DFT results

amorphous InGaZnO4 with a low mass density of 4.75 g cm⁻³, O atom (neighbours Ga at 1.85 Å (which has 4 O), In at 2.02 Å (5 O), Zn at 2.07 Å (4 O)), pristine, quenched model 7, 1 eV broadening, energies calibrated against the measured ZnO peak | LAK with a full core hole on r²SCAN geometries (remark: such values missed their lab check; a learned potential made the glass) | onset of the O K-edge absorption (where the cross-section reaches 0.25 Mb): 531.18 eV | centroid of the O K-edge absorption (over 528 to 548 eV): 538.24 eV | peak energy of the O K-edge absorption (1st of 2 peaks): 535.5 eV | peak energy of the O K-edge absorption (2nd of 2 peaks): 539.3 eV